First-principles data

At the HSE06 hybrid DFT level, a Ti atom occupying a Hf lattice site in m-hafnia (remark: this method missed its lab check on levels) shows an E_ZPL (hole capture, initial charge -1) of 3.71 eV, a lattice reorganization energy λ (h⁺ capture, initial q = -1) of 1.02 eV, an average phonon energy for hole capture in charge state -1 of 75 meV, a lower bound to the Huang-Rhys S factor for hole capture at a centre in charge state -1 of 13.6, a classical energy barrier for hole capture by multiphonon emission at charge -1 of 1.79 eV and a vertical emission energy for radiative hole capture by the -1 state of 2.70 eV.
At the r²SCAN with HSE06 band edges + a polaron self-interaction correction level, an Y atom occupying a Ge lattice site in alpha-quartz germania (remark: this method missed its lab check on levels) shows an E_ZPL (electron capture, initial charge 0) of 3.04 eV, a Franck-Condon shift d_FC for capture of an electron by a center of charge 0 of 1.33 eV, a ⟨ħω⟩ (e⁻ capture, initial q = 0) of 51 meV, a Huang–Rhys factor (lower bound) for electron capture in the 0 charge state of 26.2, a classical NMP barrier (e⁻ capture, initial charge state 0) of 0.54 eV and an emission linewidth at 300 K for electron capture by the 0 charge state of 0.71 eV.